First-principles data

crystal & symmetry & system & theory & remark & ¹⁷⁷Hf A-tensor eigenvalue of smallest magnitude [MHz] & principal component of A(¹⁷⁷Hf) with the second-largest magnitude [MHz] & principal component of A(¹⁷⁷Hf) with the largest absolute value [MHz] \\
\hline
orthorhombic hafnia (HfO2) & Pca2_1 & vacancy-Si pair (V(O)–Si(Hf)), charge -1, spin 1/2, on the O site with 3 Hf at a mean 2.10 Å, about C1 symmetry, nucleus: Hf with 7 O at 2.07 to 2.26 Å, 3.15 Å from the atom with the most spin & DFT-HSE06 & the electron may be partly the host's own; the isotropic part lacks core polarization & 1.27 & -4.21 & -5.84 \\
ordered Hf0.5Zr0.5O2 & Pc & H-La pair (H(i)–La(Zr)), polar orthorhombic phase, Hf and Zr in alternate (001) planes, charge +1, spin 1/2, about C1 symmetry, nucleus: Hf with 7 O at 2.01 to 2.28 Å, 4.01 Å from the atom with the most spin & DFT-HSE06 & a lower, rearranged state exists; the isotropic part lacks core polarization & 11.3 & 11.7 & 26.5 \\